Simulation summary

DFT-HSE06 run on Rb2TlSbCl6 [Fm-3m, no. 225] finished: theoretical E_gap = 1.76 eV
DFT-PBE run on 4H-germanium finished: frequency of the lowest Γ-point optical mode (negative values denote imaginary frequencies) = 47.40 cm^-1